At the PET-OMat-S (machine-learned potential) level, V8Rh (space group I4/mmm) (-1.2% uniaxial strain along [001]) shows an elastic strain energy of 1.140 meV/atom and a longitudinal stress in uniaxial tension (+) or compression (−) of -2.250 GPa.
Measurements on Cu2Se (fluorite, Fm-3m) find a band gap of 1.2 eV (300 K, direct, uncertain). According to LAK, Cu2Se (space group Pn-3m) has a computed minimum vertical band gap of 1.924 eV.